* CdI2-type platinum diselenide, ε_biax = +1.5% in the (0001) plane: r2SCAN+rVV10 density of states within about 0.2 eV of the Fermi level 0.204 states/eV per atom
* orthorhombic NiGe [Pnma], +2% biaxial strain in the (001) plane, other dimensions held: DFT-LDA density of states within about 0.2 eV of the Fermi level 0.312 states/eV per atom